{"formula": "Ra2ZnReO6", "sg": "Fm-3m", "xc": "r2SCAN meta-GGA", "Drude plasma frequency [eV]": 1.15, "r.m.s. Fermi speed [×10⁵ m/s]": 1.49, "ρ_0λ product [×10⁻¹⁶ Ω m²]": 62.8, "degree of transport spin polarisation [%]": 100}
{"formula": "BaBi6O4(PO4)4", "sg": "P-1", "xc": "r2SCAN meta-GGA", "average Bader volume of Ba [Å3]": 22.1, "average Bader volume of Bi [Å3]": 18.3, "average Bader volume of P [Å3]": 2.8, "average Bader volume of O [Å3]": 14.6}
{"formula": "Li2Fe2Br7", "sg": "Pc", "xc": "r2SCAN+U+rVV10", "net magnetic moment μ [μB per atom]": 0.00}
{"formula": "LaMnInS3", "sg": "Pnma", "xc": "r2SCAN shifted to the HSE06 gap", "refractive index along the a axis at 589 nm": 3.08, "index of refraction for b-polarized light (589 nm)": 3.19, "refractive index n_c at 589 nm": 3.37}
{"formula": "Ca3Pu2MoN6", "sg": "C2/m", "xc": "r2SCAN meta-GGA", "average volume per atom [Å³ per atom]": 13.8}
{"formula": "Sb2S3", "sg": "C2/m", "xc": "HSE06 hybrid DFT", "calculated minimum direct energy gap [eV]": 1.76, "calculated SOC-corrected band gap [eV]": 1.71, "calculated smallest same-k valence-to-conduction gap with SOC [eV]": 1.71, "experimental value": "Sb2S3 (Pnma): smallest direct gap 1.72 eV (single crystal, optical absorption); Sb2S3 (antimonite, Pnma): band gap 1.7 eV"}
{"formula": "NASICON-type BaZr4(PO4)6", "xc": "r2SCAN meta-GGA", "electron effective mass m* [m_e]": 9.50}
{"formula": "BaSr6Ir", "sg": "C2/c", "xc": "r2SCAN meta-GGA", "density of states at the Fermi energy including spin-orbit interaction [per eV per atom]": 0.70}